[PBEsol] orthorhombic NaBa2Sr2B3N6 (Fmmm, no. 69): lowest zone-center optical phonon frequency (negative if imaginary) = 53.46 cm^-1, direction-averaged optical dielectric constant = 4.378, directionally averaged long-wavelength refractive index = 2.092
[MS-PBEl] tetragonal CsRbPtCl4Br2 (I-4m2, no. 119) (remark: doubtful: it includes the strain energy of another functional's geometry): heat of formation = -1.2 eV per atom